First-principles data

Task: estimate the r2SCAN result for the orthorhombic TaGe (031) surface (Immm).
Answer: work function Φ 4.5 eV

Task: estimate the PBEsol result for the hexagonal SnZrCu₂ (10-13) surface (P6₃/mmc).
Answer: work function Φ 4.2 eV

Q: What does r2SCAN give for the tetragonal Al₃Nb₂ (001) surface (I4/mmm)?
A: The work function Φ is 4.4 eV.

Task: estimate the r²SCAN+rVV10 result for the monoclinic Cu₄Bi₅S₁₀ (201) surface (C2/m).
Answer: work function Φ 5.3 eV

Q: What does r2SCAN give for the hcp lanthanum (10-11) surface?
A: The work function Φ is 2.9 eV.
Experimentally, La (phase not stated) has a work function of 3.3 eV (thermionic).

Task: estimate the r2SCAN result for the (11-24) surface of CaLaAl (P63/mmc).
Answer: work function Φ 3.0 eV

Q: What does r2SCAN give for the hexagonal AlAcCa (0001) surface (P6₃/mmc)?
A: The work function Φ is 2.6 eV.

Task: estimate the r2SCAN result for the orthorhombic GaBe₂Ti₂ (061) surface (Cmmm).
Answer: work function Φ 4.2 eV

Q: What does r2SCAN give for the Chevrel phase Mo₆CdSe₈ (11-20) surface?
A: The work function Φ is 5.3 eV.

Task: estimate the r2SCAN result for the hexagonal InLu₂ (10-12) surface (P6₃/mmc).
Answer: work function Φ 3.6 eV

Task: estimate the r²SCAN+rVV10 result for the tetragonal SnHf₃ (110) surface (P4₂/n).
Answer: work function Φ 4.0 eV

Q: What does r2SCAN give for the monoclinic GaNi₃Mn (010) surface (C2/c)?
A: The work function Φ is 4.2 eV.

Task: estimate the r²SCAN+rVV10 result for the (210) surface of GdPt (Pnma).
Answer: work function Φ 3.4 eV

Task: estimate the r2SCAN result for the (211) surface of Ti2AuAl (P4/mmm).
Answer: work function Φ 4.0 eV

Task: estimate the r²SCAN+D4 result for the (0001) surface of Bi3TeS2 (P-3m1).
Answer: work function Φ 4.3 eV

Task: estimate the r2SCAN result for the (01-11) surface of Ag3In2 (P-3m1).
Answer: work function Φ 4.0 eV

Task: estimate the r2SCAN result for the hexagonal Zr₅Ge₃B (11-20) surface (P6₃/mcm).
Answer: work function Φ 4.2 eV

Task: estimate the r2SCAN result for the vanadium aluminum carbide MAX phase (10-10) surface.
Answer: work function Φ 4.3 eV

Q: What does r2SCAN give for the orthorhombic Nb₆C₅ (310) surface (Pmmm)?
A: The work function Φ is 3.8 eV.

Task: estimate the r2SCAN result for the orthorhombic Mo₃V₂TiB₄ (120) surface (Amm2).
Answer: work function Φ 4.6 eV

Q: What does r2SCAN give for the orthorhombic Ir₂Mo (210) surface (Pnma)?
A: The work function Φ is 5.0 eV.

Task: estimate the r2SCAN result for the orthorhombic NiPrGe₃ (100) surface (Cmmm) (no spin).
Answer: work function Φ 4.0 eV

Q: What does r²SCAN+rVV10 give for the orthorhombic AuSi (110) surface (Cmcm)?
A: The work function Φ is 4.4 eV.

Q: What does r2SCAN give for the (100) surface of Ni5Al6 (Immm) (no spin)?
A: The work function Φ is 4.8 eV.

Q: What does r2SCAN give for the tetragonal Pd₂CeGe₂ (103) surface (I4/mmm)?
A: The work function Φ is 4.0 eV.

Q: What does r2SCAN give for the trigonal CoZr₃ (01-13) surface (P-3m1)?
A: The work function Φ is 3.7 eV.

Q: What does r2SCAN give for the tetragonal Fe₄Ta₄Si₇ (301) surface (I4/mmm)?
A: The work function Φ is 4.6 eV.

Task: estimate the r2SCAN result for the trigonal Bi₂NiLi (10-13) surface (P-3m1) (no spin).
Answer: work function Φ 3.7 eV

Task: estimate the r2SCAN result for the tetragonal Ga₈NiSc₂ (101) surface (P4/mmm) (no spin).
Answer: work function Φ 4.1 eV

Q: What does r2SCAN give for the tetragonal AlFe₈ (301) surface (I4/mmm)?
A: The work function Φ is 4.8 eV.

Task: estimate the r²SCAN+rVV10 result for the orthorhombic Ti₄SiC₂ (130) surface (Cmcm).
Answer: work function Φ 4.2 eV

Task: estimate the r2SCAN result for the (114) surface of MgPd2Cu (I4/mmm).
Answer: work function Φ 4.3 eV